Simulation summary

At the r2SCAN+rVV10//rev-vdW-DF2 level, the reaction cyclo[CH(SiCl)CHCHCHCH]* → (Cp)* + SiCl* on Si-terminated hexagonal MoSi2(10-11) (remark: not checked against measurements) shows a reaction energy (each species adsorbed separately) of 0.38 eV.
At the DFT-PBEsol level, the polar o-phase of Hf0.5Zr0.5O2 (Pca2_1) with Ge substituting 3.12% of the cations and 1.56% of the O sites left vacant without charge compensation (stress-free, one quasi-random Zr16Hf15GeO63 cell, uniform polarization reversal with oxygen crossing the cation planes, through Pbcm) (remark: the same calculation in r2SCAN+rVV10 missed its lab check; real films switch at far lower fields) shows an intrinsic coercive field from the path's steepest slope (forward) of 15.7 MV/cm and an intrinsic coercive field from the path's steepest slope (backward) of 16.2 MV/cm.
According to r2SCAN-D4//ωB97X-D3(BJ), an intermediate of the gas-phase ligand exchange Pt(MeCp)(CH3)3 + AlH(CH3)2 → PtH(MeCp)(CH3)2 + Al(CH3)3 (singlet, with both the old and the new bonds) (remark: not checked against measurements) has an enthalpy at 298 K relative to the separated reactants of -51.0 kJ/mol.
According to rev-vdW-DF2, layer of O adatoms on the (111) surface of Cu (0.9 nm² cell) has a work function (1.1 per nm²) of 5.24 eV, a mean Bader charge per adsorbate (1.1 per nm²) of -0.94 e, a work function (4.4 per nm²) of 5.94 eV and a mean Bader charge per adsorbate (4.4 per nm²) of -0.92 e.
According to CCSD(T)//ωB97X-D3(BJ), the gas-phase ion-pair formation e⁻ + PhCHO → Ph⁻ + HCO⁺ + e⁻ (parent molecule: benzaldehyde) (remark: not checked against measurements) has a thermochemical threshold energy at 0 K of 11.22 eV.
According to transition-state theory on r2SCAN+rVV10, the reaction O-InMe2* + O3 → O-InMe(CH2-OOOH)* (oxidant's insertion; following O-H* + InMe3 → O-InMe2* + CH4; the grafted In is bonded to one O and one OH of the surface) on SiO2(101) surface (α-cristobalite) bearing 4.9 OH/nm² as single silanols (1.63 nm² cell) (remark: not checked against measurements; an electron probably moves on adsorption; one determinant describes ozone poorly; the surface has already gained unpaired spins) has a log10 of the rate constant of crossing the barrier in s⁻¹ (from the adsorbed state, 100 °C) of 0.4, a log10 of the rate constant of crossing the barrier in s⁻¹ (from the adsorbed state, 200 °C) of 3.1, a log10 of the rate constant of crossing the barrier in s⁻¹ (from the adsorbed state, 300 °C) of 4.8 and a log10 of the rate constant of crossing the barrier in s⁻¹ (from the adsorbed state, 400 °C) of 6.0.
According to RPBE//rev-vdW-DF2, the reaction SiClN(CH3)2* → SiN(CH3)2* + Cl* on Si-terminated CoSi2(111) (remark: no saddle was found on the path) has an energy of the proposed path's top above the adsorbed reactant of 0.44 eV.
At the r2SCAN+rVV10 level, one Zr atom on free-standing monolayer 1H-MoS2 with one S vacancy in the upper face (at the transition state for passing through) shows a deformation energy of the sheet of 7.20 eV.
According to HSE06//r2SCAN+rVV10, initially clean a-HfO2 after O → 2 Br exchange at 5.0 O sites per nm² (1.20 nm² cell) (remark: a rebuilt layer, which a real surface needn't reach; one patch of a glass that a learned potential made) has a highest occupied level of the slab's upper half (relative to vacuum) of -7.84 eV and a lowest unoccupied level of the slab's upper half (relative to vacuum) of -3.81 eV.
According to r2SCAN + a Boltzmann size-effect model, NiAs-type nickel monoantimonide ((11-20) top surface, current in that plane and perpendicular to [0001], single crystal with fully diffuse surfaces) (remark: not checked against measurements; its bulk resistivity comes from a calculation that missed its lab check) has a square-wire resistivity at 295 K (5 nm wide) of 30.6 μΩ cm, a square-wire resistivity at 295 K (10 nm wide) of 19.1 μΩ cm and a square-wire resistivity at 295 K (20 nm wide) of 13.2 μΩ cm.
At the DFT (r2SCAN) level, an In atom (bonded to 6 O; 2.88 Å from the defect) at interstitial H (charge +1; as a hydroxyl; nearest metals In at 2.9 Å, In at 2.9 Å, In at 2.9 Å, In at 3.1 Å and In at 3.1 Å) in amorphous In2O3 (a-In2O3) (remark: such values missed their lab check, which had only other elements; a learned potential made the glass) shows a quadrupole coupling C_Q of ¹¹⁵In of -201 MHz and a field-gradient asymmetry η of 0.85.
At the LAK + Boltzmann transport with a constant mean free path level, Heusler Pd2HfAl (Fm-3m, No. 225) (r2SCAN structure) (remark: the same calculation in r2SCAN missed its lab check; the lattice has imaginary phonons at 295 K in one or more functionals) shows an apparent carrier density from the size of the mean Hall coefficient at 295 K of 47.9 ×10²² cm⁻³ and a Hall mobility at 295 K per nm of mean free path of 0.110 cm²/(V s).
At the r2SCAN+rVV10 level, Sn(NMe2)4 adsorbed on Si(100)-(2×1), with one Cl on each dimer atom (coverage 0.85 per nm², reacted: split into SnC4H12N2Cl2 (with Cl2 from the surface, unbound) and 2 × C2H6N (on Si), 2 Sn-N bonds opened) (remark: not checked against measurements; other products may be lower) shows a reactive adsorption energy from the gas (negative if exothermic) of -0.74 eV.
At the DFT (r2SCAN) level, H_{i}–H_{i} in A-type lanthanum sesquioxide (in its lowest form at each charge) (remark: the pair may not be bound; not checked against measurements) shows a relaxation volume (charge -2, Fermi level at the valence band top) of 6.4 Å³, a relaxation volume (charge -2, Fermi level at the conduction band bottom) of 5.8 Å³, a slope of the formation energy with tensile biaxial strain in the (001) plane (charge -2, Fermi level at the valence band top) of -225 meV/%, a slope of the formation energy with tensile strain under uniaxial stress along [100] (charge -2, Fermi level at the valence band top, minimum over orientations) of -48 meV/% and a slope of the formation energy with tensile strain under uniaxial stress along [100] (charge -2, Fermi level at the valence band top, maximum over orientations) of -34 meV/%.
According to ωB97M-V/SMD//B3LYP-D4, the aqueous cleavage of the Si-Si bond of SiH(OSiH3)2-SiH3 (a cluster model of silicon's native oxide) by water (3 further explicit waters, in pure water, associative path) (remark: this method missed its lab check) has an electronic energy of the reactant complex relative to the separated reactants of -22.8 kJ/mol, an electronic energy of the first transition state relative to the separated reactants (Si-O forms and 2 H transfers) of 32.4 kJ/mol, an electronic energy of the first intermediate relative to the separated reactants (adduct) of 19.6 kJ/mol, an electronic energy of the second transition state relative to the separated reactants (Si-Si breaks) of 45.8 kJ/mol, an electronic energy of the second intermediate relative to the separated reactants (with the bond broken and a new group on the center) of 20.9 kJ/mol and an electronic energy of the third transition state relative to the separated reactants (2 H transfers) of 25.7 kJ/mol.
At the r2SCAN with HSE06 band edges level, P_{Ta} in B-ditantalum pentoxide (C2/c, No. 15) (remark: the host's gap is unsure; the carriers probably lie mostly on the host's atoms) shows a transition level above valence band (0/-2) of 4.18 eV and a transition level below conduction band (0/-2) of 0.56 eV.
At the rev-vdW-DF2 level, Br/γ-TiAl(110) (Al-terminated) (1.37 nm² cell) (remark: not checked against measurements; the surface itself rearranges) shows a mean formation energy per adsorbate (4.4 per nm², against Br2(g)) of -1.91 eV, a mean formation energy per adsorbate (5.8 per nm², against Br2(g)) of -1.92 eV and a mean formation energy per adsorbate (7.3 per nm², against Br2(g)) of -1.90 eV.
At the transition-state theory on r2SCAN+rVV10 level, one H2O molecule in low-k organosilicate glass (SiCOH) with a 2:3 CH3:Si ratio (Si27C18O45H54 supercell) (at one cell's bottleneck, centred 1.61 Å from the nearest atom of the undisturbed glass, closest contact H to O 2.07 Å) (remark: not checked against measurements; the glass is a bond-switching model; a lower path may be missing; uncertain by an order of magnitude or more; a real film may be far more permeable) shows a log10 of the permeability in mol/(m s Pa) (that cell's, dilute gas, 200 °C) of -13.8 and a log10 of the permeability in mol/(m s Pa) (that cell's, dilute gas, 400 °C) of -14.0.
At the B2GP-PLYP-D3(BJ)//ωB97X-D3(BJ) level, the gas-phase dissociation InCl(NEt2) → In(NEt2) + Cl (remark: not checked against measurements) shows a bond dissociation energy at 0 K of 2.36 eV.
According to transition-state theory on r2SCAN+rVV10, one Kr atom in P2O5-SiO2 glass with an atomic ratio Si:P of 8:1 (model composition Si32P4O74) (at one cell's bottleneck, in a ring of 9 Si and 9 O atoms, centred 1.37 Å from the nearest atom of the undisturbed glass, closest contact Kr to O 2.73 Å) (remark: not checked against measurements; the glass is a bond-switching model; uncertain by an order of magnitude or more; a real film may be far more permeable) has a log10 of the permeability in mol/(m s Pa) (that cell's, dilute gas, 25 °C) of -40.0, a log10 of the permeability in mol/(m s Pa) (that cell's, dilute gas, 200 °C) of -30.5, a log10 of the permeability in mol/(m s Pa) (that cell's, dilute gas, 400 °C) of -25.7 and a log10 of the permeability in mol/(m s Pa) (that cell's, dilute gas, 900 °C) of -20.8.
According to B3LYP-D4/C-PCM, the second transition state in the aqueous cleavage of the Si-O bond of SiF3-OSi(CH3)3 (a cluster model of a silylated oxide or low-k film) by HF with H3O⁺ (3 further explicit waters, etchant at 1 mol/L, its parts already together, associative path; at this point: H transfer) has a Si-O distance (bond to the leaving group) of 1.709 Å and a magnitude of the imaginary frequency of 334 cm-1.
According to r2SCAN + SOC + Boltzmann transport with a constant relaxation time, BaSn (Cmcm) (r2SCAN structure, axes c < a < b) (remark: the same calculation in r2SCAN missed its lab check on Hall coefficients for a constant mean free path; the mean Hall coefficient's sign depends on the scattering that is assumed; so anisotropic that a polycrystal's value can lie far from the mean) has an ordinary weak-field Hall coefficient at 295 K (negative if electron-like) (field along a) of 14.0 ×10⁻¹⁰ m³/C, an ordinary weak-field Hall coefficient at 295 K (negative if electron-like) (field along b) of 87.3 ×10⁻¹⁰ m³/C, an ordinary weak-field Hall coefficient at 295 K (negative if electron-like) (field along c) of 1.10 ×10⁻¹⁰ m³/C and an ordinary weak-field Hall coefficient at 295 K (negative if electron-like) (averaged over directions) of 34.1 ×10⁻¹⁰ m³/C.
According to hybrid DFT (HSE06), tetraberyllium boride (P4/nmm, No. 129) (r2SCAN structure) has a mean Fermi velocity of 13.4 ×10⁵ m/s.
According to harmonic transition-state theory on RPBE//rev-vdW-DF2, CCHCHCHCO(a) → CCHCHCHC(a) + O(a) on the Rh(111) surface with a preadsorbed oxygen density of 7.9 atoms/nm² (1.01 nm² cell) (remark: the layer rearranges into a higher form than its reference, and a lower one may exist; the barrier may be too high, as the path starts above the reactants' lowest state; the search may have missed a lower arrangement of the layer) has a log10 of the forward rate constant in s⁻¹ (200 °C) of -6.6, a log10 of the forward rate constant in s⁻¹ (300 °C) of -3.2, a log10 of the forward rate constant in s⁻¹ (400 °C) of -0.7 and a log10 of the backward rate constant in s⁻¹ (300 °C, per site at unit coverages) of 2.3.
According to PBE0-D3(BJ)//ωB97X-D3(BJ), the gas-phase ion-pair formation e⁻ + SiMeCl → SiCl⁺ + CH3⁻ + e⁻ (remark: not checked against measurements) has a thermochemical threshold energy at 0 K of 10.56 eV.
At the DFT-PBEsol level, a (100)-oriented anatase TiO2/HfO2 superlattice (1 and 1 cation planes in turn, stress-free, space group P21/m, the ideal anatase cell's axes) (remark: the same calculation in r2SCAN+rVV10 missed its lab check) shows a soft-mode frequency along a of 149 cm-1, a soft-mode frequency along b of 45 cm-1, a soft-mode frequency along c of 293 cm-1, a soft-mode share of the ionic permittivity along a of 0.11, a soft-mode share of the ionic permittivity along b of 0.29 and a soft-mode share of the ionic permittivity along c of 0.11.
At the DFT (r2SCAN) level, an O atom (bonded to 1 In and 3 Zn; 3.91 Å from the defect) at an O vacancy holding two H (charge +2; as one H on metal and a hydroxyl; the missing O was bonded to 2 In and 2 Zn; nearest metals In at 2.0 Å, Zn at 2.5 Å, In at 2.8 Å, Zn at 3.1 Å and Zn at 3.5 Å) in amorphous 1:1:2 indium-gallium-zinc oxide (remark: not checked against measurements; a learned potential made the glass; without the cell's charged background, about 0.2 eV higher per unit of positive charge; with the core hole its sign may differ) shows an initial-state O 1s binding-energy shift (relative to its element's mean in the defect-free film) of -0.01 eV and an initial-state O 1s binding-energy shift (relative to the same atom without the defect) of 0.04 eV.
At the PBEsol + dilute-defect thermodynamics level, Zr on Si's site in Zr2Si (I4/mcm) (remark: not checked against measurements) shows an effective (Arrhenius) formation energy at 300 °C (stoichiometric crystal) of 3.05 eV, an effective (Arrhenius) formation energy at 300 °C (0.2 at.% excess Si) of 5.49 eV and an effective (Arrhenius) formation energy at 300 °C (0.2 at.% excess Zr) of 0.00 eV.
At the r2SCAN+rVV10 level, the reaction O-[C3H9Si]* + MoO2Cl2 → O-MoO2Cl* + [C3H9Si]Cl at a full inhibitor layer of (dimethylamino)trimethylsilane (bound by SiMe3(NMe2) + H* → SiC3H9* + C2H7N; 3.4 per nm²), less one molecule per cell, on amorphous InGaZnO4 surface bearing 6.9 OH groups per nm² (1.16 nm² cell) (remark: not checked against measurements; an unconfirmed saddle; one patch of a glass that a learned potential made; other bonds change too; the slab has a lower form) shows a transition-state energy (relative to the separated reactants) of 0.37 eV and an activation barrier (from the adsorbed state) of 1.78 eV.
At the DFT (r2SCAN) level, Cl on O's site in amorphous In-Zn oxide (In:Zn = 2:1) (at an O site originally bonded to In at 2.11 Å, In at 2.14 Å, In at 2.16 Å, Zn at 2.39 Å) (remark: a learned potential made the glass; not checked against measurements; one site in one model) shows a reaction energy of filling the O vacancy (negative if favourable) (from ½Cl2, charge 0 when empty and +1 when filled, Fermi level at the conduction band minimum) of -2.65 eV and a reaction energy of filling the O vacancy (negative if favourable) (from ½Cl2, charge +2 when empty and +1 when filled, Fermi level at the conduction band minimum) of -0.43 eV.
At the r2SCAN on HSE06 geometries level, Cr on Si's site in β-Si3N4 (P63/m) (charge 0, spin 1, about Cs symmetry, nucleus: Si with 4 N at 1.73 to 1.74 Å, 2.98 Å from the atom with the most spin) (remark: the isotropic part lacks core polarization) shows an isotropic ²⁹Si hyperfine coupling a of -12.1 MHz and an axial ²⁹Si hyperfine coupling b (A∥ = a + 2b) of -1.01 MHz.
At the r2SCAN-D4//ωB97X-D3(BJ) level, the dissociative attachment process e + SiHFI2 → H + SiFI2⁻ in the gas phase (remark: not checked against measurements) shows a thermochemical threshold energy at 0 K of 0.60 eV.